First-principles data

| Compound | Space group | Theory | Atomic volume [Å^3/atom] |
|---|---|---|---|
| SnRu2Se4 | P21 | r2SCAN+rVV10 | 19.2 |